DFT results

PBE0-D3(BJ)//ωB97X-D3(BJ) run on gas-phase electron-impact dissociative ionization TeOBr + e⁻ → O⁺ + TeBr + 2e⁻ (remark: not checked against measurements) finished: thermodynamic threshold (T = 0 K) = 17.32 eV